HSE06 predicts that the (110) surface of Cs4CrTe4 in I-42m (15.9 Å film) has a largest spin moment on one atom of 3.085 μB.
mBEEF gives $\mathrm{Bi_{In}}$ in cubic InPd$_3$ in Pm$\bar{3}$m, No. 221 (1 in 8) a density of states within about 0.4 eV of the Fermi level of 0.682 states/eV per atom.
HSE06 gives $\mathrm{Pb_{Tl}}$ (site 1 of 2) in rhombohedral HgTl$_2$GeBr$_6$ in R3, No. 146 (1 in 6) a theoretical widest gap near the Fermi level of 0.799 eV and a theoretical gap between filled and empty levels of 0.000 eV.
HSE06 gives $\mathrm{V_{Ni}}$ (q = 0) (6-fold site) in rhombohedral Ni$_2$Co$_3$CuS$_8$ in R3m, No. 160 (28-atom cell, from the pure elements) (remark: doubtful: it includes the strain energy of another functional's geometry) a defect formation energy of 4.09 eV.
PBEsol predicts that monoclinic BiAs$_3$Se$_6$(010) surface in P2$_1$/m, No. 11 (7.7 Å film) has an electron affinity of 4.62 eV.
PBEsol gives Zn substituting for Cu in CuHg2BSe4 in I-4 (1 in 5) a theoretical gap between filled and empty levels of 0.000 eV.
BEEF-vdW predicts that $\mathrm{Cl_{i}}$ (q = 0) in cubic Cu$_3$AsS$_4$ in P$\bar{4}$3m, No. 215 (32-atom cell, from the pure elements) (remark: doubtful: it includes the strain energy of another functional's geometry) has a defect formation energy of 1.79 eV.
r2SCAN predicts that tetragonal Al$_{10}$Co$_2$NiTi in I4/mmm, No. 139 has a density of states within about 0.4 eV of the Fermi level of 0.384 states/eV per atom.
MACE-MPA-0 (machine-learned potential) predicts that monoclinic InAg$_2$CuP$_2$O$_8$ in C2/m, No. 12 has a highest zone-centre vibration of the computed cell of 1039 cm⁻¹.
HISS predicts that hexagonal ZrSc$_3$(11$\bar{2}$0) surface in P$\bar{6}$m2, No. 187 (6.5 Å film) has a theoretical band gap of 0.00 eV.
HISS predicts that tetragonal Ni$_4$Pt$_4$Co(100) surface in I4/mmm, No. 139 (7.9 Å film) has a density of states within about 0.2 eV of the Fermi level of 0.236 states/eV per atom, a spin polarisation near the Fermi level of -10.14 % and a largest spin moment on one atom of 2.517 μB.
r2SCAN+rVV10 predicts that $\mathrm{Cu_{Co}}$ in tetragonal Ga$_6$CoBa in P4/mmm, No. 123 (1 in 4) has a density of states within about 0.4 eV of the Fermi level of 0.423 states/eV per atom.
PBEsol gives orthorhombic Ni$_3$Co$_3$Zr$_2$ in Pmmm, No. 47 a lattice constant a of 3.669 Å, a lattice constant b of 3.733 Å, a lattice constant c of 7.301 Å, a density of 8.889 g/cm³, a mean distance to the nearest neighbour of 2.584 Å and a mean distance from Co to its 12 nearest neighbours of 2.605 Å.
LDA+SOC gives tetragonal GaZnCuIr(100) surface in I$\bar{4}$m2, No. 119 (9.5 Å film) a work function of 4.73 eV.
rev-vdW-DF2 predicts that $\mathrm{Sc_{Rh}}$ (q = 0) in trigonal Ga$_3$PdRh$_2$Sc$_3$ in P31m, No. 157 (27-atom cell) has a density of states within about 0.4 eV of the Fermi level of 0.654 states/eV per atom.
rVV10 predicts that $\mathrm{C_{Se}}$ (site 1 of 2) in ε-gallium(II) selenide (1 in 16) has a theoretical gap between filled and empty levels of 0.091 eV.
HSE06 predicts that orthorhombic Zn$_5$Pd$_6$Hf(010) surface in Cmmm, No. 65 (18.1 Å film) has a work function of 4.21 eV.
MACE-MPA-0+D3(BJ) (machine-learned potential) predicts that cubic cadmium(II) oxide(111) surface in Pm$\bar{3}$n, No. 223 (5.4 Å film) has a surface energy of 0.68 J/m². In experiments on CdO (Fm-3m), the mean surface energy is 0.5 J/m² (rough surface enthalpy from heat of dissolution of powder, heat of solution calorimetry).
r2SCAN+rVV10 gives $\mathrm{Pb_{Ni}}$ in trirutile nickel tantalate (1 in 4) a net spin moment of the cell of 6 μB and a largest spin moment on one atom of 1.698 μB.
LDA gives a neutral Zr vacancy in a sheet of Zr2TaSe6 (36-atom cell, from the pure elements) (remark: doubtful: it includes the strain energy of another functional's geometry) a defect formation energy of 4.39 eV.
PBEsol gives tetragonal Ni$_4$ScMg$_3$(110) surface in P4/mmm, No. 123 (4.4 Å film) a surface energy of 1.27 J/m².
PBEsol gives $\mathrm{Pt_{Mg}}$ in magnesium metasilicate ilmenite (1 in 8) a net spin moment of the cell of 2 μB and a largest spin moment on one atom of 1.194 μB.
G0W0+BSE predicts that Cs3SO4F in P-43m has a binding energy of the lowest direct exciton of 1.367 eV and a refractive index at 589 nm with excitons of 1.547.
r2SCAN gives monoclinic RhTiCoSe$_4$(010) surface in Cm, No. 8 (7.0 Å film) a surface energy of 0.73 J/m².
PET-MAD-S 1.6 (machine-learned potential) gives $\mathrm{V_{Ga}}$ (q = 0) in rhombohedral GaPtBa$_2$ in R3m, No. 160 (28-atom cell, from the pure elements) a defect formation energy of 1.05 eV.
HSE06 predicts that monoclinic InHBr(001) surface in C2/m, No. 12 (13.4 Å film) has a theoretical band gap of 2.93 eV.
PBEsol gives MgHfPtPd in F-43m a lowest optical phonon at the zone centre (negative if imaginary) of 92.49 cm⁻¹.
rev-vdW-DF2 gives tetragonal Ga$_2$InTe$_4$ in I$\bar{4}$2m, No. 121 a density of states within about 0.2 eV of the Fermi level of 0.357 states/eV per atom.
r2SCAN gives tetragonal Al$_2$ZnNi$_3$(110) surface in P4/mmm, No. 123 (4.1 Å film) a mean distance to the nearest neighbour of 2.434 Å, a distance between the film's outermost nuclei of 2.310 Å and a shortest distance between two atoms of 2.415 Å.
PBEsol gives $\mathrm{V_{Ni}}$ (q = 0) (site 2 of 4) in tetragonal Ni$_9$HfSi$_2$ in P4/mmm, No. 123 (48-atom cell, from the pure elements) a defect formation energy of 1.74 eV.
PBEsol predicts that the (11-20) surface of Zr3VIn2C2 in P3m1 (4.9 Å film) has a surface energy of 2.07 J/m².
r2SCAN predicts that the (001) surface of In2HfCl2Br4 in C2/m (11.9 Å film) has a theoretical band gap of 3.04 eV.